Simulation summary

Within HSE06, La on Zr's site next to N on O's site in monoclinic ZrO2 in P21/c (in its lowest form at each charge) (remark: it may have changed its form; not checked against measurements) is found to have a change in formation energy at -2% biaxial strain in the (001) plane (charge 0) of 300 meV.

Ba replacing Hf next to H in an interstitial position in baddeleyite-type hafnium oxide (charge-state-specific ground-state geometry) was studied in HSE06 (remark: it may have changed its form; not checked against measurements), where its change in formation energy at -2% biaxial strain in the (001) plane (charge -3, Fermi level at the valence band top) equals 547 meV and its change in formation energy at -1% strain under uniaxial stress along [100] (charge -3, Fermi level at the valence band top) equals 173 meV.